r2SCAN+rVV10 predicts that I4mm BaSrTi2O6(110) [perovskite (100)] on Pnma Sr2Sn(001) has a minimum atom–atom distance between film and substrate of 2.45 Å.

r2SCAN+rVV10 gives a tetragonal MoO2(100)/cubic BeS(110) stack a minimum atom–atom distance between film and substrate of 1.55 Å and an interface dipole (ID) of -0.107 eV.

r2SCAN+rVV10 gives Fd-3m LaPt2(100) on Fm-3m CsF(100) a minimum atom–atom distance between film and substrate of 2.28 Å.

r2SCAN+rVV10 gives a fcc Au(100)/cubic FeSi(100) stack a minimum atom–atom distance between film and substrate of 2.37 Å and an interface dipole (ID) of 0.449 eV.

r2SCAN+rVV10 predicts that a β-W(111)/trigonal HfS2(0001) stack has a minimum atom–atom distance between film and substrate of 2.48 Å and an interface dipole (ID) of -0.976 eV.

r2SCAN+rVV10 gives a rutile RuO2(101)/orthorhombic BaCO3(100) stack a minimum atom–atom distance between film and substrate of 2.13 Å and an interface dipole (ID) of 1.36 eV.

r2SCAN+rVV10 predicts that a CaFe2O4-type SrY2O4(001)/SiO2(001) [P41212] stack, lattice match 2 has a minimum atom–atom distance between film and substrate of 1.64 Å and an interface dipole (ID) of -4.07 eV.

r2SCAN+rVV10 predicts that P63/mmc Tc(0001) on Fddd Ag2SO4(001) has a minimum atom–atom distance between film and substrate of 2.14 Å and an interface dipole (ID) of -0.666 eV.

r2SCAN+rVV10 gives I41/amd Sn(110) on P3121 AlPO4(0001) a minimum atom–atom distance between film and substrate of 2.12 Å and an interface dipole (ID) of 0.0197 eV.

r2SCAN+rVV10 predicts that P4/mmm CoPt(100) on Ia-3 Y2O3(110) has a minimum atom–atom distance between film and substrate of 1.89 Å and an interface dipole (ID) of 2.36 eV.

r2SCAN+rVV10 predicts that a bcc Mo(100)/zinc-blende AlSb(100) stack, lattice match 2 has a minimum atom–atom distance between film and substrate of 2.61 Å and an interface dipole (ID) of -1.22 eV.

r2SCAN+rVV10 predicts that a cubic GaP(110)/cubic C(110) stack, lattice match 2 has a minimum atom–atom distance between film and substrate of 1.84 Å.

r2SCAN+rVV10 gives P21/m V2O5(001) on F-43m SiC(111)B a minimum atom–atom distance between film and substrate of 1.39 Å.

r2SCAN+rVV10 gives a fcc Au(110)/tetragonal CdAs2(110) stack a minimum atom–atom distance between film and substrate of 2.45 Å and an interface dipole (ID) of 1.15 eV.

r2SCAN+rVV10 gives Pm-3m HoMg(110) on Pnma SrIn2O4(101) a minimum atom–atom distance between film and substrate of 1.95 Å and an interface dipole (ID) of -0.365 eV.

r2SCAN+rVV10 predicts that a fcc Ag(100)/tetragonal InGaSb2(001) [zincblende (100)] stack has a minimum atom–atom distance between film and substrate of 2.80 Å and an interface dipole (ID) of 0.165 eV.

r2SCAN+rVV10 predicts that an orthorhombic AuSn4(010)/cubic BaSe(100) stack has a minimum atom–atom distance between film and substrate of 2.66 Å and an interface dipole (ID) of 0.755 eV.

r2SCAN+rVV10 predicts that a cubic NiMnSb(110)/β-SiB3(110) stack has a minimum atom–atom distance between film and substrate of 2.05 Å and an interface dipole (ID) of 0.247 eV.

r2SCAN+rVV10 predicts that a cubic ZrRu(100)/orthorhombic Bi2TeO6(010) stack has a minimum atom–atom distance between film and substrate of 1.98 Å and an interface dipole (ID) of -1.91 eV.

r2SCAN+rVV10 predicts that a C15 YPt2(111)/TiO2(101) [P42/mnm] stack has a minimum atom–atom distance between film and substrate of 2.15 Å and an interface dipole (ID) of -0.799 eV.

r2SCAN+rVV10 predicts that Pnma PdSi(011) on F-43m GaP(100) has a minimum atom–atom distance between film and substrate of 2.30 Å and an interface dipole (ID) of 0.586 eV.

r2SCAN+rVV10 gives a tetragonal Ag4SiO4(101)/cubic C(111) stack a minimum atom–atom distance between film and substrate of 1.39 Å.

r2SCAN+rVV10 gives a C15 YRh2(110)/cubic Cs2PtCl6(110) stack a minimum atom–atom distance between film and substrate of 2.61 Å and an interface dipole (ID) of -1.34 eV.

r2SCAN+rVV10 gives I41/amd Sn(100) on Fm-3m Xe(100) a minimum atom–atom distance between film and substrate of 4.11 Å and an interface dipole (ID) of 0.197 eV.